First-principles data

Ta5Cr [No. 164] was studied in SevenNet-0 (machine-learned potential), where its lowest zone-centre optic mode frequency (negative when imaginary) equals 60.17 cm⁻¹.